First-principles data

an O vacancy with added NH near the interface of amorphous Al2O3 on amorphous In3GaZn2O8, 0.4 Å into the amorphous In3GaZn2O8 from interface 1 | r2SCAN (remark: one site in one model; the passivant doesn't stay bonded at the defect; this method missed its lab check) | d(N-H), q = +6 1.037 Å | harmonic N-H stretch frequency at charge +6 3230 cm^-1 | anharmonic N-H stretch vibration wavenumber, q = +6 3055 cm^-1 | harmonic N–D stretching frequency, charge state +6 2360 cm^-1 | N-D stretch frequency including anharmonicity, defect charge +6 2266 cm^-1
O on N's site with added H near the interface of pseudomorphic Al0.25Ga0.75N on GaN(0001), depth 4.2 Å in the GaN, Ga-polar (0001) face against Al0.25Ga0.75N, interface 1 | r2SCAN (remark: one site in one model; the passivant doesn't stay bonded at the defect; this method missed its lab check) | d(N-H), q = +2 1.031 Å | harmonic N-H stretch frequency at charge +2 3254 cm^-1 | anharmonic N-H stretch vibration wavenumber, q = +2 3075 cm^-1 | harmonic N–D stretching frequency, charge state +2 2377 cm^-1 | N-D stretch frequency including anharmonicity, defect charge +2 2282 cm^-1
Si dangling bond (backed by three O) with added NH2 near the interface of SiO2 on Si0.75Ge0.25(110) strained to Si, 4.3 Å deep in a-SiO2, measured from interface 2 | r2SCAN (remark: one site in one model; this method missed its lab check) | d(N-H), q = 0 1.005 Å | harmonic N-H stretch frequency at charge 0 3651 cm^-1 | anharmonic N-H stretch vibration wavenumber, q = 0 3514 cm^-1 | harmonic N–D stretching frequency, charge state 0 2668 cm^-1 | N-D stretch frequency including anharmonicity, defect charge 0 2594 cm^-1